Formula; Space group; Case; Theory; Result
LiIrS2; No. 164; -; r2SCAN meta-GGA; "density 6.88 g/cm³; energy above competing phases -7 meV/atom; cohesive energy 4.54 eV/atom"
mercury indium sulfide thiospinel; -; temperature: 300; PET-OMAD, anharmonic (SCPH), static frequency at 300 K, on a structure that the potential relaxed and DFT didn't; static frequency of the lowest optical mode at Γ at 300 K by SCPH in a learned potential 43 cm⁻¹
NaRh2P2; No. 139; -; r2SCAN meta-GGA; formation energy -0.78 eV/atom
TiSi3S8; No. 81; -; HSE06 hybrid DFT; computed band gap 2.63 eV